Q: What does HSE06 give for a (112̄0)-oriented rhombohedral NbTa₆ surface (#148) (film 12.3 angstroms in thickness)?
A: The calculated band gap is 0.0 eV.

Task: estimate the LDA result for the (100) surface of Ag2GeSTe2 (Cmc21) (6.5 Å film) (remark: doubtful: it includes the strain energy of another functional's geometry).
Answer: surface energy 0.3 J/m2

Task: estimate the WC result for cubic CrMoV₂ (#225).
Answer: density of states within about 0.4 eV of the Fermi level 1.002 states/eV per atom

Task: estimate the HISS result for the (110) surface of Fe3Pt2Pd (P4/mmm) (7.6 Å film).
Answer: density of states within about 0.2 eV of the Fermi level 0.269 states/eV per atom, spin polarisation near the Fermi level -34.22 % and largest spin moment on one atom 3.568 μB